HSE06 gives a Sr-on-Ir substitution in CoSb2-type IrN2 (1 in 12) a calculated E_LUMO − E_HOMO of 0.000 eV.
HSE06 predicts that a neutral Sn self-interstitial in SnGeO2 in P4/nmm (32-atom cell) has a calculated E_LUMO − E_HOMO of 0.000 eV.